Simulation summary

Formula  Space group  Case  experiment  Functional  Remark  Result
gamma-Mg2SiO4  -  +2.4% strain along the [001] axis, no transverse cell relaxation  -  LAK  doubtful  hole mass (harmonic mean over directions) 5.453 m_e
cubic LiI  -  +1.5% equibiaxial strain in (001)  -  GGA-PBE  -  hole mass (harmonic mean over directions) 0.673 m_e
NaNCO  R3m  +1.5% equibiaxial strain in (0001)  -  GGA-PBEsol  -  hole mass (harmonic mean over directions) 2.510 m_e; energy relative to the unstrained cell 0.463 meV/atom; mean in-plane stress, positive in tension 0.547 GPa
GaAl2P2As  P3m1  +1% biaxial strain in the (0001) plane  -  PBEsol+D3(BJ)  -  hole mass (harmonic mean over directions) 0.266 m_e; energy relative to the unstrained cell 2.361 meV/atom; mean in-plane stress, positive in tension 1.797 GPa
ScAl2N3  P3m1  +3% uniaxial strain along [0001], other dimensions held  -  GGA-PBE  doubtful  hole mass (harmonic mean over directions) 1.012 m_e
BN  F-43m  -1% equibiaxial strain in (111)  -  non-SCC DFTB (tight binding)  -  hole mass (harmonic mean over directions) 0.632 m_e; energy relative to the unstrained cell 3.001 meV/atom; mean in-plane stress, positive in tension -7.805 GPa
hexagonal Li3P  -  +0.5% equibiaxial strain in (11-20)  -  PBE+D3  -  hole mass (harmonic mean over directions) 0.668 m_e; energy relative to the unstrained cell 0.247 meV/atom; mean in-plane stress, positive in tension 0.545 GPa
wurtzite BeTe  -  -  -  LDA (VWN)  -  hole mass (harmonic mean over directions) 0.349 m_e
RbLuTe2  R-3m  -  -  DFT-LDA  -  hole mass (harmonic mean over directions) 0.279 m_e
ordered Ga0.25Al0.75N  I-42m  -3% equibiaxial strain in (100)  -  AM05  doubtful  hole mass (harmonic mean over directions) 0.643 m_e
ZnBeS2  P-4m2  -0.5% [100] uniaxial strain  -  r²SCAN  -  hole mass (harmonic mean over directions) 0.460 m_e; energy relative to the unstrained cell 0.183 meV/atom; uniaxial stress, positive in tension -0.648 GPa
ZnBeSe2  R3m  +1.5% (0001) biaxial strain, out-of-plane dimension fixed  -  GGA-PBE  -  hole mass (harmonic mean over directions) 0.337 m_e
YGaN2  P-4m2  -  -  r²SCAN  -  hole mass (harmonic mean over directions) 1.414 m_e
GaAl2PSb2  Cm  -  -  GGA-PBEsol  -  hole mass (harmonic mean over directions) 0.173 m_e; shear modulus (Hill average) 34.27 GPa; Young's modulus (Hill average) 86.83 GPa; Poisson's ratio (Hill average) 0.267; Vickers hardness (empirical estimate) 5.175 GPa
ordered CuI0.25Cl0.75  P-43m  -  -  GGA-PBE  -  hole mass (harmonic mean over directions) 0.683 m_e; shear modulus (Hill average) 11.62 GPa; Young's modulus (Hill average) 32.12 GPa; highest zone-centre vibration of the computed cell 207.4 cm⁻¹; energy of mixing from CuI and CuCl in the F-43m structure 16.13 meV/atom; Poisson's ratio (Hill average) 0.382
GaB2N2P  P3m1  -  -  GGA-PBEsol  -  hole mass (harmonic mean over directions) 0.372 m_e
NaSbN2  R-3m  -  -  r²SCAN  -  hole mass (harmonic mean over directions) 1.795 m_e
CuYO2  R-3m  cell parameters taken from LaCuO2  -  GGA-PBE  -  hole mass (harmonic mean over directions) 1.789 m_e
Ca3NSb  Pm-3m  -1% equibiaxial strain in (111)  -  PBE+D4  doubtful: the gap is so narrow that the bands may be inverted  hole mass (harmonic mean over directions) 0.136 m_e
AlGa2As3  I-4m2  +1.5% [100] uniaxial strain  -  GGA-PBE  -  hole mass (harmonic mean over directions) 0.129 m_e
AlYN2  P3m1  -2% equibiaxial strain in (0001)  -  GGA-PBEsol  -  hole mass (harmonic mean over directions) 1.188 m_e; shear modulus (Hill average) 37.13 GPa; Young's modulus (Hill average) 102.8 GPa; elastic constant C11 217.1 GPa; elastic constant C12 96.00 GPa
MgHgS2  P-4m2  -  -  DFT-LDA  -  hole mass (harmonic mean over directions) 0.338 m_e; shear modulus (Hill average) 16.91 GPa; Young's modulus (Hill average) 46.60 GPa; elastic constant C11 95.78 GPa; elastic constant C12 43.74 GPa
Ruddlesden-Popper SnBa2O4  -  at p = 4.5 GPa  -  WC  -  hole mass (harmonic mean over directions) 1.515 m_e
TiSiC2  P-4m2  -1% biaxial strain in the (110) plane  -  GGA-PBEsol  -  hole mass (harmonic mean over directions) 1.178 m_e; shear modulus (Hill average) 57.56 GPa; Young's modulus (Hill average) 157.2 GPa; energy relative to the unstrained cell 1.367 meV/atom; mean in-plane stress, positive in tension -1.818 GPa
anatase TiO2  I41/amd  -  hole mass 0.8 m_e (anatase, 298 K)  GFN1-xTB (tight binding)  doubtful  hole mass (harmonic mean over directions) 1.206 m_e
ordered Cd0.5Zn0.5S  P-4m2  cell parameters taken from CdZnSe2  -  GGA-PBE  -  hole mass (harmonic mean over directions) 0.303 m_e
sinoite (Si2N2O)  -  at p = 12 GPa  Si2N2O (Cmc21) at ambient pressure: shear modulus 92 GPa (ceramic, hot-pressed), Young's modulus 220 GPa (ceramic, hot-pressed), Poisson's ratio 0.2 (ceramic, extrapolated to zero porosity, MgO additive, ultrasonic phase comparison)  GGA-PBEsol  -  hole mass (harmonic mean over directions) 1.362 m_e; shear modulus (Hill average) 87.78 GPa; Young's modulus (Hill average) 204.6 GPa; Poisson's ratio (Hill average) 0.165; longitudinal speed of sound in a polycrystal 8.382 km/s
T2-MgAl2C2  P-3m1  at 8 GPa  -  GGA-PBEsol  -  hole mass (harmonic mean over directions) 0.612 m_e
ZnHgMgTe3  P3m1  -  -  DFT-LDA  -  hole mass (harmonic mean over directions) 0.106 m_e
hafnon (HfSiO4)  -  -  -  TPSS  -  hole mass (harmonic mean over directions) 2.342 m_e
Na2HgO2  I4/mmm  -1.5% biaxial strain in the (001) plane  -  PBE+D3(BJ)  doubtful  hole mass (harmonic mean over directions) 1.847 m_e
wurtzite BeS  P63mc  -  -  GLLB-SC  -  hole mass (harmonic mean over directions) 0.621 m_e